DFT results

ordered Hf₀.₂₅Zr₀.₇₅N (No. 47); DFT (PBEsol); elastic Debye temperature 624.3 K